Relaxed structures from a DFT study of the aqueous cleavage of the Si-C bond of Si(OH)3-CH2Si(OH)3 (a cluster model of SiC or SiCO) by F⁻; 3 further explicit waters

They can include metastable forms and fragments. Learned potentials proposed many of the starting structures.

The reactants' complex (1 C, 1 F, 14 H, 9 O and 2 Si atoms, charge -1, singlet), relaxed in B3LYP-D4 in a continuum of water:
27
pbc="F F F"
O -0.995 0.329 1.658
Si -0.558 -1.214 1.26
O -1.413 -2.251 2.223
O 1.03 -1.449 1.563
C -1.073 -1.597 -0.479
Si -0.209 -0.797 -1.911
O -0.217 0.851 -1.774
O -1.021 -1.278 -3.266
O 1.35 -1.255 -2.094
F 2.806 -0.667 -0.078
O 2.02 1.82 -0.318
O -2.27 1.795 -0.288
O 0.881 2.158 2.107
H -0.277 0.986 1.891
H -1.366 -2.12 3.183
H 1.744 -1.125 0.93
H -2.146 -1.344 -0.558
H -1.001 -2.691 -0.62
H -0.997 1.268 -1.321
H -0.707 -0.959 -4.126
H 1.981 -1.045 -1.341
H 2.425 0.92 -0.202
H 1.235 1.63 -0.875
H -2.193 2.737 -0.075
H -1.917 1.321 0.503
H 1.357 2.084 1.234
H 1.532 1.895 2.775

The products' complex (1 C, 1 F, 14 H, 9 O and 2 Si atoms, charge -1, singlet), relaxed in B3LYP-D4 in a continuum of water:
27
pbc="F F F"
O 0.495 -1.377 1.62
Si -0.675 -1.778 0.527
O -0.365 -1.061 -0.928
O -2.154 -1.283 1.073
C -0.675 -3.607 0.314
Si 0.712 2.353 -1.202
O 1.36 2.706 0.286
O 1.867 1.727 -2.179
O -0.612 1.516 -1.034
F 0.439 3.805 -1.886
O -2.096 1.447 1.113
O 0.363 1.226 2.421
O 2.135 -0.969 -1.986
H 0.51 -0.436 1.939
H -0.484 -0.051 -0.992
H -2.283 -0.304 1.137
H -0.875 -4.115 1.271
H 0.304 -3.953 -0.057
H 2.244 3.101 0.32
H 2.016 0.746 -2.14
H -1.444 -3.918 -0.41
H -1.575 1.583 0.258
H -2.845 2.06 1.089
H 0.835 1.746 1.733
H -0.579 1.38 2.192
H 1.228 -1.143 -1.627
H 2.153 -1.402 -2.853

An intermediate (1 C, 1 F, 14 H, 9 O and 2 Si atoms, charge -1, singlet), relaxed in B3LYP-D4 in a continuum of water:
27
pbc="F F F"
O 1.327 1.856 -2.302
Si 1.088 0.847 -1.008
O 1.65 1.682 0.301
O 2.025 -0.499 -1.127
C -0.719 0.472 -0.981
Si -1.405 -0.64 0.377
O -1.285 -2.095 -0.633
O -3.066 -0.893 0.556
O -0.351 -1.278 1.56
F -1.564 0.761 1.48
O -0.437 3.237 1.46
O 0.802 -2.667 -2.147
O 1.629 0.236 2.584
H 2.23 2.166 -2.472
H 1.714 1.181 1.158
H 1.633 -1.299 -1.568
H -1.236 1.445 -0.94
H -0.953 0.025 -1.962
H -1.722 -2.876 -0.263
H -3.479 -0.241 1.141
H 0.015 -2.136 1.303
H 0.387 2.935 1.028
H -0.944 2.4 1.519
H -0.027 -2.498 -1.609
H 0.535 -2.557 -3.072
H 0.867 -0.337 2.304
H 1.287 0.776 3.312
